First-principles data

* Ga3Al2As3Sb2 (C2): DFT (r2SCAN) theoretical widest band gap in the vicinity of the Fermi level 0.736 eV, theoretical energy gap between occupied and unoccupied states 0.736 eV
* CaGeO3 wollastonite (P-1): r²SCAN+rVV10 theoretical widest band gap in the vicinity of the Fermi level 4.205 eV, theoretical energy gap between occupied and unoccupied states 4.205 eV
* Cd3Sn3WO12 (R3), neutral Cd vacancy, 38-atom supercell: r²SCAN+D3(BJ) (remark: doubtful) theoretical widest band gap in the vicinity of the Fermi level 1.179 eV
* Na2AcYS4 (P2/m), P substituting for S (next to 2 Ac, 3 Na and 1 Y), 1 in 16: DFT (PBEsol) theoretical widest band gap in the vicinity of the Fermi level 1.550 eV, theoretical energy gap between occupied and unoccupied states 0.000 eV
* MgCdZn4O6 (P3): r²SCAN+SOC theoretical widest band gap in the vicinity of the Fermi level 1.358 eV, theoretical energy gap between occupied and unoccupied states 1.358 eV
* SrSnO3 (Imma), Pt substitutional on Sn, substituted fraction x = 1/6: DFT (PBEsol) theoretical widest band gap in the vicinity of the Fermi level 1.429 eV, theoretical energy gap between occupied and unoccupied states 1.429 eV [observed: undoped SrSnO3 (orthorhombic perovskite, Pnma): band gap = 4.27 eV (indirect)]
* CsK2ScP2O8 (P-3m1), neutral P vacancy, 28-atom supercell: DFT (PBEsol) (remark: doubtful: the cell's symmetry or starting geometry may have kept it from a lower structure) theoretical widest band gap in the vicinity of the Fermi level 2.074 eV, theoretical energy gap between occupied and unoccupied states 0.000 eV
* MgVO2 (I41/amd): hybrid DFT (HSE06) theoretical widest band gap in the vicinity of the Fermi level 2.761 eV, theoretical energy gap between occupied and unoccupied states 2.761 eV, largest atomic spin magnetic moment 2.358 μB